DFT results

Formula & Space group & System & Functional & Lattice constant a [Å] & c-axis lattice parameter [Å] & avg. dopant–NN distance [Å] & ΔV/V (per-atom volumes) [%] \\
\hline
AcZn2PN4 & I-42m & C substituting for N, 1 in 16 & r2SCAN & 5.306 & 7.151 & 1.765 & 0.808 \\